When Ag2HgPbSTe3 in No. 8 is calculated with DFT (LDA), the Debye temperature ΘD from the average sound velocity is 140.8 K.